Simulation summary

When the gas-phase dissociative ionization e⁻ + Ni(CO)2(CNMe) → Ni(CO)(CNMe) + CO⁺ + 2 e⁻ (CNMe: methyl isocyanide) is calculated with PBE0-D3(BJ)//ωB97X-D3(BJ) (remark: not checked against measurements), the thermochemical threshold at 0 K is 15.41 eV.
We ran B2GP-PLYP-D3(BJ)//ωB97X-D3(BJ) on the gas-phase dissociative electron attachment e⁻ + ScCl2(OMe) → ScCl2 + OCH3⁻ (remark: not checked against measurements) and found that its thermochemical threshold at 0 K is 3.80 eV.
We ran CCSD(T)//ωB97X-D3(BJ) on the gas-phase dissociative ionization e⁻ + ZrHCl → ZrH + Cl⁺ + 2 e⁻ (remark: not checked against measurements; a ground state's spin is unsure) and found that its thermochemical threshold at 0 K is 18.20 eV.
We ran ωB97M-V//ωB97X-D3(BJ) on the gas-phase ion-pair formation e⁻ + SeMe(SH) → SeMe⁺ + SH⁻ + e⁻ (remark: not checked against measurements) and found that its thermochemical threshold at 0 K is 8.95 eV.
We ran ωB97M-V//ωB97X-D3(BJ) on the gas-phase DEA reaction SiCl$_2$(PH$_3$) + e⁻ → SiCl(PH$_3$)⁻ + Cl (remark: not checked against measurements; a ground state's spin is unsure) and found that its thermochemical threshold at 0 K is 3.42 eV.
We ran PBE0-D3(BJ)//ωB97X-D3(BJ) on the gas-phase DEA reaction GeCl$_3$(NC$_4$H$_8$) + e⁻ → GeCl$_2$(NC$_4$H$_8$)⁻ + Cl (ligand: pyrrolidino) (remark: not checked against measurements) and found that its thermochemical threshold at 0 K is 0.81 eV.
We ran CCSD(T)//ωB97X-D3(BJ) on the gas-phase ion-pair dissociation e⁻ + SbFBr → SbF⁺ + Br⁻ + e⁻ (remark: not checked against measurements) and found that its thermochemical threshold at 0 K is 8.04 eV.
When the gas-phase ion-pair formation e⁻ + Cr(CO)4 → Cr(CO)3⁻ + CO⁺ + e⁻ is calculated with ωB97M-V//ωB97X-D3(BJ) (remark: not checked against measurements; the double hybrid and the other functionals disagree; a ground state's spin is unsure), the thermochemical threshold at 0 K is 14.36 eV.
When the gas-phase electron-impact dissociative ionization NbO(NH$_2$)$_2$ + e⁻ → NH$_2$⁺ + NbO(NH$_2$) + 2e⁻ is calculated with CCSD(T)//ωB97X-D3(BJ) (remark: not checked against measurements; some of this molecule's thresholds have a large triples correction), the thermochemical threshold at 0 K is 15.74 eV.
When Si(SiH$_3$)⁻ formation through loss of neutral SiH$_3$ in DEA to gaseous Si(SiH$_3$)$_2$ is calculated with PBE0-D3(BJ)//ωB97X-D3(BJ) (remark: not checked against measurements), the thermochemical threshold at 0 K is 0.81 eV.
We ran B2GP-PLYP-D3(BJ)//ωB97X-D3(BJ) on the gas-phase dissociative electron attachment e⁻ + Ta(NEt)H3 → TaH3⁻ + NEt (remark: not checked against measurements) and found that its thermochemical threshold at 0 K is 6.12 eV.
When the gas-phase dissociative electron attachment e⁻ + GeMeF → GeF⁻ + CH3 is calculated with PBE0-D3(BJ)//ωB97X-D3(BJ) (remark: not checked against measurements), the thermochemical threshold at 0 K is 1.69 eV.
When the gas-phase ion-pair formation e⁻ + Si(CH2Ph)F3 → SiF3⁻ + CH2Ph⁺ + e⁻ is calculated with r2SCAN-D4//ωB97X-D3(BJ) (remark: not checked against measurements), the thermochemical threshold at 0 K is 8.60 eV.
We ran r2SCAN-D4//ωB97X-D3(BJ) on the gas-phase dissociative electron attachment e⁻ + SnCl3(NMe2) → SnCl3 + NMe2⁻ (remark: not checked against measurements) and found that its thermochemical threshold at 0 K is 1.77 eV.
We ran CCSD(T)//ωB97X-D3(BJ) on the gas-phase dissociative ionization e⁻ + Co(EtCp) → Co + EtCp⁺ + 2 e⁻ (remark: not checked against measurements; a ground state's spin is unsure) and found that its thermochemical threshold at 0 K is 11.38 eV.
We ran PBE0-D3(BJ)//ωB97X-D3(BJ) on the gas-phase DEA reaction CrOCl$_2$ + e⁻ → CrOCl⁻ + Cl (remark: not checked against measurements) and found that its thermochemical threshold at 0 K is 1.66 eV.
We ran CCSD(T)//ωB97X-D3(BJ) on the gas-phase DEA reaction AsCl$_2$ + e⁻ → AsCl⁻ + Cl (remark: not checked against measurements) and found that its thermochemical threshold at 0 K is 1.78 eV.
When the reaction SeHF(g) + e⁻ → SeH⁺(g) + F(g) + 2e⁻ is calculated with CCSD(T)//ωB97X-D3(BJ) (remark: not checked against measurements), the thermochemical threshold at 0 K is 13.02 eV.
When the gas-phase dissociative ionization e⁻ + ZnCl(StBu) → ZnCl⁺ + StBu + 2 e⁻ is calculated with ωB97M-V//ωB97X-D3(BJ) (remark: not checked against measurements), the thermochemical threshold at 0 K is 12.28 eV.
When the gas-phase dissociative electron attachment e⁻ + WCl5(NHMe2) → WCl4(NHMe2)⁻ + Cl is calculated with ωB97M-V//ωB97X-D3(BJ) (remark: not checked against measurements; far from the other functionals), the thermochemical threshold at 0 K is 0.44 eV.
When the dissociative attachment process e + AlCl2Br → Cl + AlClBr⁻ in the gas phase is calculated with r2SCAN-D4//ωB97X-D3(BJ) (remark: not checked against measurements), the thermochemical threshold at 0 K is 2.66 eV.
We ran CCSD(T)//ωB97X-D3(BJ) on the gas-phase DEA reaction SiFClBr$_2$ + e⁻ → SiClBr$_2$⁻ + F (remark: not checked against measurements) and found that its thermochemical threshold at 0 K is 3.46 eV.
When gas-phase RuF(CO)$_2$⁺ production via e⁻ + RuF(CO)$_3$ → RuF(CO)$_2$⁺ + CO + 2e⁻ is calculated with ωB97M-V//ωB97X-D3(BJ) (remark: not checked against measurements; a ground state's spin is unsure), the thermochemical threshold at 0 K is 10.01 eV.
When the gas-phase dissociative ionization e⁻ + WO2H(OiPr) → WO2H⁺ + OiPr + 2 e⁻ is calculated with B2GP-PLYP-D3(BJ)//ωB97X-D3(BJ) (remark: not checked against measurements), the thermochemical threshold at 0 K is 14.08 eV.